Relaxed structures from a DFT study of interstitial Mo at the 90° Shockley partial in Si (Fd-3m)

They can include metastable forms and reference structures, such as a clean host or a free molecule. Learned potentials proposed many of the starting structures, and made any amorphous part.

The defect in the dipole's cell (MoSi576, charge -1, net moment 0.8 μB), relaxed in r2SCAN:
577
Lattice="18.8433 -18.9121 -0.0004 21.0148 18.9121 -0.0003 0 0 15.3992" pbc="T T T"
Si 16.443 -13 0.042
Si 23.08 -12.989 0.044
Si 18.66 -12.208 0.037
Si 25.252 -12.154 0.037
Si 11.924 -9.853 0.028
Si 7.478 -6.653 0.048
Si 9.708 -5.787 0.045
Si 30.703 5.817 0.023
Si 32.944 6.657 0.043
Si 26.254 9.065 0.001
Si 28.493 9.86 0.027
Si 15.177 12.151 0.032
Si 21.757 12.211 0.036
Si 17.347 12.991 0.038
Si 23.971 13.003 0.046
Si 21.002 -16.151 0.098
Si 16.535 -15.359 0.081
Si 9.701 -3.371 0.066
Si 31.843 -3.043 0.098
Si 5.071 -2.745 0.106
Si 35.336 2.736 0.097
Si 8.647 2.898 0.128
Si 30.686 3.411 0.052
Si 4.335 3.57 0.1
Si 17.251 15.343 0.089
Si 23.874 15.362 0.089
Si 19.424 16.157 0.095
Si 37.943 -0.398 0.179
Si 2.48 0.404 0.187
Si 35.682 0.387 0.241
Si 4.738 -0.39 0.256
Si 9.095 0.619 0.53
Si 31.338 -0.874 0.672
Si 11.364 0.624 1.427
Si 29.047 -0.512 1.622
Si 15.75 -0.402 1.694
Si 24.663 0.419 1.731
Si 26.445 -3.567 1.818
Si 13.153 -3.478 1.824
Si 19.902 -3.545 1.83
Si 28.652 -2.837 1.78
Si 15.451 -2.746 1.82
Si 22.138 -2.734 1.823
Si 22.408 -0.385 1.77
Si 18.011 0.389 1.758
Si 18.29 2.736 1.817
Si 24.957 2.766 1.838
Si 11.776 2.907 1.785
Si 20.522 3.549 1.831
Si 13.992 3.591 1.804
Si 14.053 5.93 1.843
Si 15.285 -9.851 1.926
Si 21.944 -9.842 1.918
Si 28.518 -9.795 1.867
Si 17.517 -9.063 1.916
Si 24.14 -9.03 1.909
Si 30.734 -6.783 1.865
Si 17.556 -6.699 1.876
Si 24.165 -6.684 1.871
Si 13.085 -5.858 1.878
Si 19.789 -5.904 1.868
Si 26.372 -5.909 1.85
Si 27.237 3.533 1.887
Si 20.633 5.907 1.868
Si 27.319 5.898 1.903
Si 16.262 6.691 1.865
Si 22.863 6.705 1.879
Si 9.684 6.8 1.861
Si 16.286 9.033 1.905
Si 22.9 9.067 1.917
Si 11.901 9.811 1.867
Si 18.48 9.847 1.915
Si 25.13 9.856 1.93
Si 17.682 -16.147 2.015
Si 19.882 -15.351 2.014
Si 13.072 -13.04 1.975
Si 19.78 -12.995 1.968
Si 15.302 -12.225 1.962
Si 21.979 -12.197 1.962
Si 10.812 -9.027 1.955
Si 10.829 -6.622 1.958
Si 32.93 -6.024 1.977
Si 6.322 -5.883 1.978
Si 6.251 -3.51 2.017
Si 35.001 -2.777 2.028
Si 8.472 -2.647 2.027
Si 31.923 2.615 1.998
Si 5.436 2.771 2.035
Si 34.153 3.493 2.003
Si 7.565 3.663 2.04
Si 7.505 5.995 1.968
Si 29.584 6.628 1.957
Si 29.609 9.034 1.952
Si 18.446 12.201 1.958
Si 25.11 12.225 1.965
Si 20.642 13.001 1.967
Si 20.539 15.356 2.013
Si 22.735 16.154 2.021
Si 32.889 -3.703 2.055
Si 1.409 -0.399 2.105
Si 39.012 0.406 2.099
Si 34.62 -0.432 2.187
Si 5.808 0.424 2.203
Si 8.088 -0.309 2.388
Si 32.318 0.262 2.403
Si 12.381 -0.307 3.422
Si 27.981 0.343 3.547
Si 25.714 -0.388 3.645
Si 14.676 0.401 3.596
Si 29.636 -3.727 3.73
Si 25.419 -2.736 3.736
Si 12.031 -2.649 3.741
Si 19.086 -0.406 3.692
Si 21.334 0.41 3.702
Si 15.001 2.745 3.721
Si 17.225 3.528 3.745
Si 10.772 3.756 3.735
Si 18.632 -9.846 3.846
Si 25.222 -9.82 3.838
Si 14.164 -9.054 3.847
Si 20.847 -9.05 3.838
Si 27.42 -9.044 3.794
Si 14.198 -6.673 3.807
Si 20.88 -6.692 3.799
Si 27.422 -6.723 3.778
Si 29.638 -6.036 3.774
Si 16.451 -5.907 3.795
Si 23.094 -5.885 3.792
Si 16.555 -3.545 3.751
Si 23.199 -3.529 3.754
Si 18.816 -2.755 3.752
Si 28.372 2.677 3.779
Si 21.601 2.76 3.757
Si 23.854 3.557 3.765
Si 17.329 5.882 3.784
Si 23.965 5.918 3.802
Si 10.777 6.062 3.775
Si 12.997 6.737 3.773
Si 19.541 6.694 3.797
Si 26.212 6.704 3.827
Si 13 9.058 3.793
Si 19.575 9.052 3.835
Si 15.205 9.81 3.839
Si 21.788 9.851 3.846
Si 21.003 -16.151 3.947
Si 16.541 -15.355 3.932
Si 16.447 -12.996 3.893
Si 23.08 -12.99 3.893
Si 18.663 -12.206 3.887
Si 25.252 -12.155 3.887
Si 11.926 -9.854 3.878
Si 7.479 -6.652 3.897
Si 9.709 -5.786 3.895
Si 9.701 -3.37 3.916
Si 35.343 2.744 3.945
Si 30.709 3.367 3.896
Si 4.336 3.57 3.949
Si 30.712 5.788 3.885
Si 32.94 6.657 3.895
Si 26.251 9.077 3.857
Si 28.494 9.862 3.878
Si 15.182 12.138 3.892
Si 21.759 12.211 3.885
Si 17.347 12.991 3.891
Si 23.972 13.003 3.895
Si 17.253 15.344 3.946
Si 23.877 15.362 3.936
Si 19.427 16.156 3.946
Si 31.775 -2.895 3.96
Si 5.073 -2.744 3.953
Si 37.944 -0.4 4.029
Si 2.487 0.405 4.033
Si 8.645 2.897 3.978
Si 4.743 -0.389 4.103
Si 35.682 0.388 4.09
Si 31.314 -0.621 4.386
Si 9.093 0.618 4.379
Si 29.056 -0.603 5.349
Si 11.363 0.624 5.276
Si 15.754 -0.401 5.547
Si 28.647 -2.893 5.649
Si 22.403 -0.383 5.628
Si 18.015 0.386 5.613
Si 24.653 0.416 5.586
Si 11.775 2.907 5.634
Si 28.517 -9.794 5.717
Si 30.733 -6.779 5.711
Si 17.558 -6.695 5.727
Si 24.162 -6.688 5.721
Si 13.087 -5.857 5.728
Si 19.789 -5.902 5.721
Si 26.368 -5.917 5.701
Si 26.431 -3.578 5.668
Si 13.155 -3.477 5.674
Si 19.901 -3.544 5.683
Si 15.455 -2.746 5.672
Si 22.135 -2.733 5.677
Si 18.287 2.735 5.669
Si 24.96 2.761 5.682
Si 20.518 3.548 5.685
Si 27.254 3.505 5.699
Si 13.99 3.593 5.654
Si 14.052 5.932 5.695
Si 20.631 5.906 5.719
Si 27.328 5.881 5.74
Si 16.264 6.683 5.714
Si 22.86 6.705 5.731
Si 9.684 6.801 5.712
Si 11.901 9.814 5.715
Si 13.085 -13.023 5.825
Si 19.782 -12.993 5.818
Si 15.312 -12.214 5.813
Si 21.98 -12.197 5.812
Si 15.29 -9.843 5.777
Si 21.944 -9.842 5.768
Si 17.521 -9.058 5.767
Si 10.813 -9.025 5.804
Si 24.14 -9.033 5.759
Si 10.83 -6.621 5.807
Si 32.92 -5.995 5.807
Si 6.321 -5.88 5.827
Si 7.505 5.995 5.818
Si 29.59 6.632 5.798
Si 16.291 9.022 5.753
Si 29.609 9.036 5.801
Si 22.899 9.068 5.768
Si 18.482 9.844 5.764
Si 25.126 9.863 5.783
Si 18.45 12.198 5.806
Si 25.108 12.23 5.817
Si 20.646 13 5.815
Si 17.689 -16.144 5.864
Si 19.886 -15.349 5.863
Si 32.862 -3.663 5.867
Si 6.25 -3.508 5.866
Si 34.99 -2.766 5.874
Si 8.471 -2.646 5.877
Si 1.42 -0.398 5.949
Si 39.031 0.41 5.938
Si 31.948 2.649 5.852
Si 5.434 2.771 5.886
Si 34.17 3.516 5.859
Si 7.564 3.662 5.891
Si 20.547 15.355 5.859
Si 22.74 16.154 5.869
Si 34.623 -0.419 6.042
Si 5.806 0.424 6.055
Si 8.088 -0.308 6.239
Si 32.339 0.312 6.215
Si 12.38 -0.306 7.273
Si 28.052 0.321 7.342
Si 14.672 0.399 7.444
Si 19.091 -0.405 7.549
Si 25.757 -0.386 7.474
Si 27.42 -9.044 7.646
Si 27.423 -6.723 7.63
Si 29.643 -6.046 7.63
Si 16.453 -5.905 7.648
Si 23.098 -5.881 7.643
Si 29.65 -3.742 7.598
Si 16.557 -3.543 7.604
Si 23.206 -3.524 7.606
Si 18.818 -2.754 7.607
Si 25.428 -2.73 7.588
Si 12.031 -2.648 7.59
Si 21.344 0.409 7.563
Si 14.997 2.744 7.57
Si 28.386 2.67 7.604
Si 21.607 2.76 7.605
Si 17.22 3.527 7.595
Si 23.862 3.556 7.611
Si 10.773 3.757 7.586
Si 17.328 5.881 7.636
Si 10.777 6.063 7.625
Si 12.995 6.744 7.624
Si 19.539 6.695 7.647
Si 12.997 9.067 7.646
Si 16.453 -12.99 7.743
Si 23.079 -12.99 7.744
Si 18.668 -12.202 7.738
Si 25.252 -12.155 7.738
Si 11.928 -9.849 7.728
Si 18.636 -9.842 7.697
Si 25.223 -9.82 7.69
Si 14.166 -9.05 7.697
Si 20.851 -9.047 7.689
Si 14.199 -6.67 7.658
Si 20.885 -6.688 7.65
Si 7.477 -6.648 7.746
Si 9.709 -5.786 7.744
Si 30.718 3.388 7.735
Si 30.713 5.803 7.732
Si 23.967 5.918 7.65
Si 26.216 6.695 7.665
Si 32.944 6.664 7.743
Si 19.574 9.053 7.685
Si 26.253 9.071 7.7
Si 15.206 9.81 7.675
Si 21.787 9.853 7.697
Si 28.492 9.869 7.723
Si 15.183 12.138 7.713
Si 21.758 12.212 7.736
Si 17.35 12.99 7.734
Si 23.971 13.006 7.747
Si 20.998 -16.151 7.8
Si 16.552 -15.349 7.784
Si 9.701 -3.37 7.766
Si 31.787 -2.901 7.802
Si 5.072 -2.744 7.805
Si 35.358 2.755 7.795
Si 8.645 2.899 7.828
Si 4.333 3.57 7.801
Si 17.259 15.343 7.78
Si 23.876 15.364 7.789
Si 19.431 16.157 7.787
Si 37.973 -0.395 7.866
Si 2.48 0.404 7.887
Si 35.731 0.403 7.916
Si 4.738 -0.389 7.956
Si 31.33 -0.621 8.173
Si 9.092 0.62 8.23
Si 11.362 0.624 9.127
Si 29.09 -0.584 9.2
Si 15.747 -0.401 9.395
Si 24.715 0.409 9.44
Si 26.448 -3.566 9.52
Si 13.152 -3.477 9.524
Si 19.911 -3.541 9.536
Si 28.665 -2.873 9.503
Si 15.45 -2.746 9.521
Si 22.149 -2.729 9.532
Si 22.443 -0.382 9.478
Si 18.008 0.389 9.462
Si 18.286 2.737 9.517
Si 24.969 2.759 9.525
Si 11.775 2.907 9.485
Si 20.515 3.55 9.529
Si 27.259 3.503 9.529
Si 13.991 3.592 9.504
Si 14.052 5.932 9.543
Si 15.293 -9.84 9.627
Si 21.946 -9.84 9.619
Si 28.518 -9.793 9.569
Si 17.524 -9.055 9.618
Si 24.142 -9.029 9.61
Si 30.732 -6.769 9.574
Si 17.562 -6.693 9.578
Si 24.168 -6.683 9.572
Si 32.935 -6.026 9.638
Si 13.086 -5.856 9.578
Si 19.795 -5.899 9.572
Si 26.375 -5.908 9.552
Si 20.631 5.908 9.568
Si 27.329 5.879 9.579
Si 16.262 6.689 9.563
Si 22.86 6.707 9.577
Si 29.584 6.65 9.637
Si 9.684 6.802 9.562
Si 16.287 9.031 9.599
Si 29.605 9.047 9.646
Si 22.899 9.068 9.617
Si 11.899 9.823 9.572
Si 18.48 9.847 9.614
Si 25.128 9.858 9.629
Si 17.68 -16.145 9.723
Si 19.88 -15.35 9.719
Si 13.089 -13.017 9.673
Si 19.781 -12.994 9.67
Si 15.315 -12.211 9.663
Si 21.98 -12.196 9.664
Si 10.812 -9.024 9.654
Si 10.829 -6.62 9.657
Si 6.321 -5.881 9.678
Si 32.899 -3.709 9.676
Si 6.25 -3.509 9.717
Si 35.008 -2.772 9.709
Si 8.471 -2.646 9.727
Si 31.955 2.662 9.678
Si 5.435 2.771 9.736
Si 34.174 3.523 9.706
Si 7.565 3.663 9.741
Si 7.505 5.996 9.669
Si 18.447 12.201 9.655
Si 25.109 12.227 9.666
Si 20.642 13.002 9.666
Si 20.541 15.358 9.709
Si 22.736 16.155 9.721
Si 1.411 -0.397 9.807
Si 34.677 -0.418 9.847
Si 39.016 0.408 9.8
Si 32.428 0.328 9.939
Si 5.805 0.424 9.905
Si 8.086 -0.309 10.089
Si 12.379 -0.307 11.122
Si 25.827 -0.38 11.342
Si 28.15 0.334 11.257
Si 14.673 0.402 11.295
Si 25.455 -2.718 11.447
Si 12.029 -2.649 11.441
Si 19.09 -0.406 11.39
Si 21.34 0.409 11.394
Si 15 2.745 11.42
Si 28.38 2.687 11.438
Si 21.601 2.76 11.448
Si 17.223 3.532 11.446
Si 23.852 3.556 11.447
Si 10.773 3.756 11.435
Si 18.635 -9.844 11.548
Si 25.226 -9.815 11.54
Si 14.165 -9.051 11.547
Si 20.851 -9.045 11.54
Si 27.423 -9.038 11.496
Si 14.198 -6.671 11.508
Si 20.89 -6.686 11.501
Si 27.43 -6.715 11.481
Si 29.638 -6.006 11.49
Si 16.451 -5.906 11.496
Si 23.106 -5.875 11.494
Si 29.657 -3.689 11.471
Si 16.554 -3.544 11.452
Si 23.226 -3.518 11.46
Si 18.814 -2.754 11.452
Si 30.693 3.417 11.54
Si 17.327 5.887 11.485
Si 23.966 5.917 11.496
Si 10.778 6.062 11.474
Si 12.997 6.74 11.473
Si 19.54 6.696 11.497
Si 26.217 6.689 11.508
Si 12.999 9.062 11.494
Si 19.574 9.054 11.535
Si 26.253 9.067 11.549
Si 15.205 9.813 11.528
Si 21.787 9.853 11.546
Si 21.003 -16.15 11.65
Si 16.527 -15.358 11.643
Si 16.446 -12.997 11.595
Si 23.081 -12.988 11.595
Si 18.663 -12.205 11.589
Si 25.254 -12.151 11.588
Si 11.928 -9.851 11.578
Si 7.477 -6.651 11.598
Si 9.708 -5.786 11.595
Si 9.7 -3.37 11.616
Si 31.84 -2.96 11.595
Si 30.709 5.819 11.56
Si 32.942 6.663 11.591
Si 28.492 9.864 11.575
Si 15.181 12.141 11.568
Si 21.757 12.212 11.586
Si 17.348 12.993 11.586
Si 23.971 13.003 11.596
Si 17.254 15.346 11.633
Si 23.874 15.362 11.639
Si 19.426 16.16 11.642
Si 5.071 -2.745 11.655
Si 37.943 -0.395 11.73
Si 2.482 0.405 11.739
Si 35.322 2.743 11.66
Si 8.646 2.897 11.678
Si 4.337 3.571 11.651
Si 31.475 -0.682 11.82
Si 4.74 -0.39 11.806
Si 35.68 0.39 11.789
Si 9.093 0.618 12.079
Si 11.363 0.625 12.977
Si 29.425 -0.396 13.096
Si 15.752 -0.401 13.244
Si 24.675 0.416 13.246
Si 22.415 -0.384 13.315
Si 18.012 0.388 13.308
Si 11.777 2.907 13.334
Si 28.518 -9.795 13.417
Si 30.732 -6.776 13.415
Si 17.555 -6.7 13.426
Si 24.19 -6.661 13.421
Si 13.085 -5.858 13.428
Si 19.788 -5.904 13.419
Si 26.403 -5.87 13.401
Si 13.153 -3.477 13.373
Si 19.902 -3.545 13.38
Si 26.53 -3.515 13.367
Si 15.452 -2.745 13.371
Si 22.136 -2.733 13.371
Si 28.744 -2.704 13.376
Si 31.852 2.604 13.449
Si 18.29 2.736 13.367
Si 24.947 2.762 13.365
Si 20.522 3.548 13.38
Si 27.229 3.496 13.361
Si 13.992 3.592 13.353
Si 14.053 5.932 13.393
Si 20.633 5.907 13.417
Si 27.32 5.872 13.43
Si 16.262 6.692 13.415
Si 22.863 6.704 13.427
Si 9.685 6.8 13.411
Si 11.9 9.817 13.417
Si 13.063 -13.053 13.524
Si 19.784 -12.991 13.519
Si 15.296 -12.232 13.511
Si 21.983 -12.19 13.513
Si 15.281 -9.856 13.476
Si 21.953 -9.832 13.468
Si 17.515 -9.065 13.466
Si 10.811 -9.027 13.503
Si 24.152 -9.013 13.459
Si 10.828 -6.623 13.507
Si 32.93 -6.02 13.498
Si 6.321 -5.883 13.529
Si 32.9 -3.699 13.524
Si 7.506 5.995 13.518
Si 29.579 6.63 13.481
Si 16.286 9.035 13.453
Si 29.606 9.036 13.5
Si 22.899 9.067 13.467
Si 18.48 9.847 13.464
Si 25.129 9.855 13.479
Si 18.446 12.201 13.506
Si 25.109 12.224 13.515
Si 20.642 13.002 13.516
Si 17.686 -16.145 13.567
Si 19.885 -15.348 13.565
Si 6.249 -3.51 13.568
Si 35.006 -2.766 13.57
Si 8.47 -2.647 13.578
Si 39.015 0.407 13.649
Si 5.436 2.77 13.586
Si 34.104 3.473 13.58
Si 7.565 3.663 13.59
Si 20.538 15.357 13.561
Si 22.734 16.154 13.571
Si 1.409 -0.399 13.655
Si 34.606 -0.421 13.744
Si 32.312 0.266 13.727
Si 5.807 0.423 13.756
Si 8.088 -0.309 13.939
Si 12.382 -0.307 14.972
Si 14.674 0.4 15.143
Mo 30.277 0.961 15.088
Si 19.088 -0.406 15.24
Si 25.688 -0.418 15.167
Si 21.339 0.411 15.246
Si 27.897 0.395 15.203
Si 27.42 -9.044 15.344
Si 20.882 -6.694 15.347
Si 27.424 -6.723 15.328
Si 29.637 -6.037 15.332
Si 16.45 -5.907 15.345
Si 23.096 -5.886 15.339
Si 29.651 -3.727 15.288
Si 16.555 -3.545 15.301
Si 23.199 -3.534 15.297
Si 18.814 -2.755 15.301
Si 25.428 -2.761 15.275
Si 12.031 -2.648 15.29
Si 15 2.744 15.27
Si 28.273 2.749 15.333
Si 21.61 2.76 15.303
Si 17.224 3.53 15.295
Si 23.865 3.556 15.308
Si 10.774 3.757 15.285
Si 17.328 5.886 15.335
Si 23.968 5.917 15.349
Si 10.779 6.062 15.324
Si 12.998 6.74 15.322
Si 19.54 6.695 15.346
Si 13 9.061 15.342
Si 18.632 -9.848 15.395
Si 25.224 -9.819 15.388
Si 14.162 -9.056 15.396
Si 20.847 -9.051 15.387
Si 14.197 -6.674 15.357
Si 26.218 6.688 15.365
Si 19.574 9.053 15.385
Si 15.203 9.82 15.384
Si 21.787 9.852 15.396
